First-principles data

Rb3Y3TiS8 (No. 166) was studied in r2SCAN+rVV10 shifted to the HSE06 gap, where its refractive index at 589 nm (across c) equals 2.60 and its refractive index at 589 nm (along c) equals 2.30. Within r2SCAN shifted to the HSE06 gap, YCu2ScO2Se2 (P4mm) is found to have a refractive index at 589 nm (across c) of 3.04 and a refractive index at 589 nm (along c) of 2.88.